Compound; System; Theory; Remark; Mean initial-state O 1s binding-energy shift (relative to the same atoms without the defect) [eV]
amorphous InGaZnO4 (cooled at 3 K/ps); "12 O atoms (those within 4 Å of the defect) at an O vacancy holding one H (charge +1; as H on metal; the missing O was bonded to 2 Ga and 2 Zn; nearest metals Zn at 1.6 Å, Zn at 2.2 Å, Ga at 2.3 Å, Ga at 2.6 Å and Ga at 3.5 Å)"; DFT (r2SCAN); "not checked against measurements; a learned potential made the glass; without the cell's charged background, about 0.2 eV higher per unit of positive charge"; -0.03